First-principles data

Compound; Symmetry; Method; Remark; net magnetization [μB per atom]
NiCu₄₄Ge₅; Pmm2, no. 25; GGA-PBEsol; -; 0.00
Ta₅Ni₂₁Pt₅Te₁₀; I-4, no. 82; r2SCAN meta-GGA; -; 0.00
Eu4MgC3P2; Pnma; r2SCAN meta-GGA; -; 2.80
Sr₂Al₂O₅; Ima2, no. 46; r2SCAN meta-GGA; -; 0.00
BeAs2O6; C2; r2SCAN meta-GGA; -; 0.00
BaSiC3; P6/mmm; r2SCAN meta-GGA; -; 0.00
Ti₄Os₅Ge; C2/m, no. 12; r2SCAN meta-GGA; -; 0.00
Ba₃Cu₄P₂; P-3m1, no. 164; vdW-DF-cx; -; 0.00
FeAu; P4/nmm; r2SCAN meta-GGA; -; 1.50
IrPt₄Cu₉Ga₂; I4/mmm, no. 139; r2SCAN+rVV10; -; 0.00
ThCo₂Si; Cmcm, no. 63; vdW-DF-cx; -; 0.00
GaSiTe; P-3m1, no. 164; r2SCAN+D4; -; 0.00
MgMo₃; P4/nmm, no. 129; r2SCAN meta-GGA; -; 0.00
Ta₂AlB₆; P6/mmm, no. 191; r2SCAN meta-GGA; -; 0.00
CrTi2O6; I41/amd; r2SCAN meta-GGA; the magnetic order is undecided; 0.22
K2B3C13; P6/mmm; r2SCAN meta-GGA; -; 0.00